Computed values

We ran transition-state theory on r2SCAN+rVV10 (no better than guessing on published processes) on the initial uptake of bis(ethylbenzene)molybdenum after the inhibitor (dimethylamino)trimethylsilane (100 Pa; a layer with a one-molecule gap in each cell wherever it stays) on bare Mo(110) against amorphous Si3N4 having 4.3 NH2 and 4.3 NH sites per nm² (precursor supplied at 10 Pa) (remark: this method missed its lab check on sticking probabilities; first steps on ideal surfaces, not a film's selectivity; one patch of a glass that a learned potential made; the slab has a lower form; this approach missed its lab check on selectivity; uptake on Mo(110) may be too high; uptake on Si3N4 is rough) and found that its log10 of the uptake rate on Mo(110) over that on Si3N4 (150 °C) is 18.2, its log10 of the uptake rate on Mo(110) over that on Si3N4 (250 °C) is 16.1 and its log10 of the uptake rate on Mo(110) over that on Si3N4 (350 °C) is 14.6.